DFT results

[rev-vdW-DF2] SiH(CH3)3 adsorbed on the Mo(110) surface precovered with 8.0 × 10^14 Cl atoms/cm², 1.12 nm² cell (remark: this method missed its lab check on clean surfaces): E_ads (negative if bound) = -0.36 eV
[DFT (r2SCAN)] a-InGaO (In:Ga = 2:1), In atom (bonded to 5 O and 1 H; to 6 O without the defect; 2.19 Å from the defect) at interstitial H (charge -1; as H on metal; nearest metals Ga at 1.7 Å, In at 2.2 Å, In at 2.8 Å, Ga at 2.9 Å and Ga at 3.1 Å) (remark: not checked against measurements; a learned potential made the glass; the structure isn't a minimum in HSE06; usually not the lowest form at this charge; without the cell's charged background, about 0.2 eV higher per unit of positive charge; with the core hole its sign may differ): initial-state In 1s core-level binding energy shift relative to the In average in the defect-free film = 0.12 eV, initial-state In 1s core-level binding energy shift relative to the same atom in the defect-free structure = 0.56 eV